- orthorhombic La₃IrS₂ (Immm, no. 71): HSE06 calculated band gap 0.00 eV
- wurtzite lithium bromide: HSE06 calculated band gap 6.15 eV; vs expt.: LiBr (rock salt, Fm-3m): band gap 7.6 eV (mostly low-temperature values)
- trigonal EuRuTeO₆ (P-31c, no. 163): HSE06 calculated band gap 0.07 eV
- orthorhombic Cs₂SrCl₄ (Pbam, no. 55): HSE06 calculated band gap 6.23 eV
- orthorhombic Na₃AlSb₂ (Ibam, no. 72): HSE06 calculated band gap 1.16 eV
- tetragonal Sr₂Pd₄In₃Sb (P-4m2, no. 115): r2SCAN calculated band gap 0.00 eV
- La2FeSi2 (C2/m): HSE06 calculated band gap 0.00 eV
- monoclinic Zr₄CoPdP₂ (Pm, no. 6): r2SCAN calculated band gap 0.00 eV
- monoclinic C₁₈H₁₆N₂S₃ (C2/c, no. 15): r²SCAN+rVV10 calculated band gap 3.47 eV
- orthorhombic Na₂CeWN₄ (Pmn2₁, no. 31): r2SCAN calculated band gap 1.32 eV
- K4U3PuS8 (R-3m): HSE06 calculated band gap 0.32 eV
- monoclinic Ba₄YCo₃O₁₂ (Cm, no. 8): HSE06 calculated band gap 1.64 eV
- tetragonal La₃Ru₂Ag (P4/mmm, no. 123): r2SCAN calculated band gap 0.00 eV
- monoclinic Sr₃Ta₂O₈ (C2/c, no. 15): HSE06 calculated band gap 5.62 eV
- triclinic RbCrCl₃ (P-1, no. 2): HSE06 calculated band gap 3.32 eV
- stannite-type Cu₂HgSnSe₄: HSE06 calculated band gap 0.29 eV; vs expt.: band gap 0.17 eV (stannite, 300 K, direct)
- tetragonal SrAg₉Zn₂ (I4₁/amd, no. 141): r2SCAN calculated band gap 0.00 eV
- monoclinic MgSnSi₂O₆ (C2/c, no. 15): r2SCAN calculated band gap 3.61 eV
- argyrodite-type Ag₈TiS₆: HSE06 calculated band gap 1.52 eV
- trigonal Ac₃Cu₂GaO₉ (P-3m1, no. 164): HSE06 calculated band gap 1.63 eV
- orthorhombic Cu₂Cr₃NbS₈ (P222₁, no. 17): HSE06 calculated band gap 0.00 eV
- TlYCu2F8 (I422): r²SCAN+U calculated band gap 2.42 eV
- monoclinic Sn₆As₂TeSe₃ (C2/m, no. 12): HSE06 calculated band gap 0.00 eV
- orthorhombic Li₆OF₄ (Cmcm, no. 63): HSE06 calculated band gap 6.27 eV